Computed values

With DFT (r2SCAN), we obtain for Ba2Pd4Zn3Sn (space group P-4m2) a CIELAB lightness L* of 82, a redness (a*) of -2, a b* coordinate in CIELAB colour space of 10 and a chroma (C*ab) of 11.
Calculations on Fe2W Laves phase with DFT (r2SCAN) yield a CIELAB lightness L* of 82, a redness (a*) of -1, a b* coordinate in CIELAB colour space of 2 and a chroma (C*ab) of 2.
With DFT (r2SCAN), we obtain for Au4Cu3Ti (space group Pmma) a CIELAB lightness L* of 81, a redness (a*) of 1, a b* coordinate in CIELAB colour space of -5 and a chroma (C*ab) of 5.
Calculations on AlMn2Sc (space group P4mm) with DFT (r2SCAN) yield a CIELAB lightness L* of 81, a redness (a*) of -4, a b* coordinate in CIELAB colour space of 10 and a chroma (C*ab) of 11.
Calculations on ZnRhNiMg (space group F-43m) with DFT (r2SCAN) yield a CIELAB lightness L* of 81, a redness (a*) of -2, a b* coordinate in CIELAB colour space of 3 and a chroma (C*ab) of 4.
Calculations on Sc8Ru2Pt (space group Imm2) with DFT (r2SCAN) yield a CIELAB lightness L* of 75, a redness (a*) of 1, a b* coordinate in CIELAB colour space of 2 and a chroma (C*ab) of 2.
Calculations on PdCa3Sr (space group Pmn2_1) with r²SCAN+rVV10 yield a CIELAB lightness L* of 87, a redness (a*) of -1, a b* coordinate in CIELAB colour space of 9 and a chroma (C*ab) of 9.
With DFT (r2SCAN), we obtain for NiAl3 (space group Cmcm) a CIELAB lightness L* of 82, a redness (a*) of 4, a b* coordinate in CIELAB colour space of -1 and a chroma (C*ab) of 4.
With DFT (r2SCAN), we obtain for Al18Ta2Mg3 (space group Fd-3m) a CIELAB lightness L* of 85, a redness (a*) of 2, a b* coordinate in CIELAB colour space of -1 and a chroma (C*ab) of 2.
With DFT (r2SCAN), we obtain for Ag3CuSc4 (space group P4/mmm) a CIELAB lightness L* of 66, a redness (a*) of 10, a b* coordinate in CIELAB colour space of 0.00 and a chroma (C*ab) of 10.
Calculations on Ca4AuSn3 (space group P4/mmm) with DFT (r2SCAN) yield a CIELAB lightness L* of 83, a redness (a*) of 0.00, a b* coordinate in CIELAB colour space of 20 and a chroma (C*ab) of 20.
Calculations on MoTa6 (space group C2/m) with DFT (r2SCAN) yield a CIELAB lightness L* of 74, a redness (a*) of 2, a b* coordinate in CIELAB colour space of 0.00 and a chroma (C*ab) of 2.
Calculations on PdIr3 (space group I4/mmm) with DFT (r2SCAN) yield a CIELAB lightness L* of 90, a redness (a*) of 0.00, a b* coordinate in CIELAB colour space of 1 and a chroma (C*ab) of 1.
With DFT (r2SCAN), we obtain for Sc2Ni3Ga (space group P63/mmc) a CIELAB lightness L* of 82, a redness (a*) of 3, a b* coordinate in CIELAB colour space of 3 and a chroma (C*ab) of 4.
With DFT (r2SCAN), we obtain for SnGa3Pt2Ca2 (space group Cm) a CIELAB lightness L* of 76, a redness (a*) of 1, a b* coordinate in CIELAB colour space of 1 and a chroma (C*ab) of 1.
With DFT (r2SCAN), we obtain for Zn6Ba2Si3 (space group P-62m) a CIELAB lightness L* of 79, a redness (a*) of 2, a b* coordinate in CIELAB colour space of -4 and a chroma (C*ab) of 4.